First-principles data

Crystal, Space group, System, Theory, Remark, Result
monoclinic Nb2W5, "C2/m, no. 12", +1% uniaxial strain along [100], r2SCAN, -, electronic density of states near the Fermi level (within about 0.2 eV) 0.409 states/eV per atom; E_strain 1.587 meV per atom; uniaxial stress σ (positive in tension) 2.805 GPa
GeSb2S4, -, "ultrathin sheet, on the lattice of GeSb2Se4", r2SCAN, doubtful, electronic density of states near the Fermi level (within about 0.2 eV) 0.110 states/eV per atom